Simulation summary

Ni2MgO4(101) (I41/a), outermost layer half a plane of Ni, subsurface Mg, from the bulk band edges by r2SCAN meta-GGA => CBM depth below vacuum 3.52 eV
rutile SnO2 (P42/mnm), Mn interstitial migration, 2+ charge state, unpaired electrons: 5 by r2SCAN meta-GGA => migration energy barrier along the [0 0 1] direction 0.19 eV, upper bound for the barrier height of long-range 3-D migration 1.74 eV